At the r2SCAN level, the (1 0 0) W2CaO6 surface in #31 (terminated by half a plane of CaO2, with 2 O beneath) shows an isotropic part of the surface stress tensor (positive for tension) of 0.3 N/m.